DFT results

r²SCAN+rVV10 gives As and Sb on each other's sites in CuAu-ordered Ga2SbAs in P-4m2 (charge: 0) an energy required to interchange two atoms on nearby lattice sites of -0.18 eV.

r²SCAN with HSE06 band edges predicts that a Li atom occupying a Cd lattice site in ordered Cu2Cd0.5Zn0.5SnS4 in P-42m, no. 111 (at the chemical potential limit most favorable to the defect) has an E_f(q = 0, EF = E_VBM) of 0.76 eV and an E_f(q = -1, EF = E_VBM) of 0.82 eV.

r²SCAN predicts that an electron trapped by its own lattice distortion in sinoite (Si2ON2) has an E_trap of 0.17 eV, an energy level below the conduction band minimum of 3.23 eV and a lattice distortion energy of 3.06 eV.

r²SCAN gives the (10-10) surface of SnNiY in P-62m, no. 189 (terminated by a half layer of SnNiY, with Sn beneath) a γ_surf of 1.38 J/m².

r²SCAN gives the (001) surface of SnZr3O8 in I-42m, no. 121 (terminated by 2 O, with 2 Zr beneath, from the bulk band edges) a VBM depth below vacuum of 8.09 eV.

r²SCAN predicts that the (001) surface of Ag2CeGe2 in I4/mmm, no. 139 (terminated by a half layer of Ag, with Ge beneath) has a work function of 3.80 eV.

DD-RSH-CAM predicts that interstitial H in Ca2B6O11 in P21/c, no. 14 has a transition level ε(+/-) measured from the VBM of 5.69 eV and a transition level ε(+/-) measured down from the CBM of 4.27 eV.

r²SCAN+rVV10 predicts that the (01-12) surface of CdK4Cl6 in R-3c, no. 167 (Cl-terminated, with 2 K beneath, from the bulk band edges) has an electron affinity (EA) of 2.51 eV.

r²SCAN+rVV10 with HSE06 band edges predicts that Ga on Ge's site in Cs2GeCl6 in Fm-3m (in the growth that favours it most) has an E_f(q = +1, EF = E_VBM) of 0.78 eV, an E_f(q = 0, EF = E_VBM) of 1.81 eV and an E_f(q = -1, EF = E_VBM) of 3.04 eV.

r²SCAN with HSE06 band edges gives a Ga-site vacancy in GaScSr2S5 in Cmc21, no. 36 (at the chemical potential limit most favorable to the defect) an E_f(q = +3, EF = E_VBM) of -0.20 eV, an E_f(q = +2, EF = E_VBM) of 0.03 eV, an E_f(q = +1, EF = E_VBM) of 0.39 eV, an E_f(q = 0, EF = E_VBM) of 1.96 eV, an E_f(q = -1, EF = E_VBM) of 2.90 eV and an E_f(q = -2, EF = E_VBM) of 4.58 eV.

r²SCAN+rVV10 with HSE06 band edges predicts that Ga on the Ag site in ordered AgGa0.5Al0.5Se2 in I-4, no. 82 (2a position (0, 0, 0), optimal growth conditions for forming this defect) (remark: further charges may be stable) has a formation energy (EF = Eg/2) of 1.36 eV.

r²SCAN predicts that a dilute Co solute in B2 NiAl in Pm-3m (remark: it replaces Ni) has a solution energy at the solubility limit of 0.14 eV, a volume change ΔV of 0.0 Å³ per solute atom and a μ_solute of 1.1 μ_B.

r²SCAN gives the (001) surface of Sr2P4O12·6H2O in P-1, no. 2 (H-terminated, with O, H, H and O beneath) a surface relaxation Δz of the outer H atoms (relative to the slab center, outward positive) of -0.59 Å.

r²SCAN predicts that Sn vacancy diffusion in SnO2 (rutile, q=-4) (remark: In 72 sites r2SCAN's value is 3.32 eV, so it may not be converged with the cell's size; not checked against measurements) has an activation energy for one hop over the second-shortest distance (3.73 Å) of 2.96 eV.

r²SCAN with HSE06 band edges gives a Sc-site vacancy in ScY3O6 in Ia-3, no. 206 (at the chemical potential limit most favorable to the defect) an E_f(q = +1, EF = E_VBM) of 5.30 eV, an E_f(q = 0, EF = E_VBM) of 6.30 eV, an E_f(q = -2, EF = E_VBM) of 8.57 eV and an E_f(q = -3, EF = E_VBM) of 10.31 eV.

r²SCAN with HSE06 band edges gives an O atom occupying a P lattice site in MgP2 in P43212, no. 96 (8b position, fractional coordinates 0.2, 0.72, 0.44, optimal growth conditions for forming the defect) a formation energy (EF = Eg/2) of 3.07 eV.

r²SCAN+rVV10 with HSE06 band edges gives a native H interstitial in CsOH·3H2O in P21/c, no. 14 (at the chemical potential limit most favorable to the defect) a formation energy (EF = Eg/2) of 0.44 eV.

HSE gives the O-N pair (O_N–N_i) in 2H-AlN (remark: O_N–N_i(+3) is lower with its parts further apart; the host may rearrange around O_N–N_i(+3); O_N–N_i(+2) is lower with its parts further apart; the host may rearrange around O_N–N_i(+2)) a transition level ε(3+/2+) measured from the VBM of 0.13 eV and a transition level ε(3+/2+) measured down from the CBM of 5.47 eV.

r²SCAN+rVV10 with HSE06 band edges predicts that Te on the Bi site in BiSbTe3 in P2/m, no. 10 (at the chemical potential limit most favorable to the defect) (remark: further charges may be stable) has an E_f(q = +1, EF = E_VBM) of 0.32 eV, an E_f(q = 0, EF = E_VBM) of 0.77 eV and an E_f(q = -1, EF = E_VBM) of 1.05 eV.

r²SCAN gives the (0001) surface of PrLi3Sb2 in P-3m1, no. 164 (terminated by a half layer of Li, with Li and Sb beneath) a surface relaxation Δz of the outer Li atoms (relative to the slab center, outward positive) of -0.51 Å.

HSE gives a statistically disordered mixed crystal of InxB1−xAs (x = 0.978) in F-43m, no. 216 a calculated energy gap of 0.45 eV.

r²SCAN predicts that the (011) surface of ZnF2 in Pbcn, no. 60 (F-terminated, with Zn beneath, from the bulk band edges) has an electron affinity (EA) of 4.08 eV.

r²SCAN predicts that the (001) surface of Al2Tm3 in P42/mnm, no. 136 (terminated by 2 Tm, with Al beneath and, on the other side, Al-terminated, with Tm beneath) has an average surface formation energy of 1.29 J/m² and an isotropic part of the mean tensile surface stress of 0.9 N/m.

r²SCAN predicts that the (331) surface of Li2O in Fm-3m (ending in Li over O) has a lowest empty surface level below the bottom of the conduction band of 1.95 eV and a scalar surface stress ½ Tr f (positive if tensile) of 0.8 N/m.